First-principles data

La<sub>2</sub>In<sub>2</sub>Sn in Cmcm by r²SCAN -> plasma frequency 2.49 eV, RMS Fermi velocity 3.87 ×10⁵ m/s, ρ<sub>0</sub> × λ 32.7 ×10⁻¹⁶ Ω m², lowest plasma frequency ω<sub>p</sub> 1.49 eV, maximum plasma frequency 3.26 eV, resistivity scaling figure of merit ρλ for the best axis 19.0 ×10⁻¹⁶ Ω m²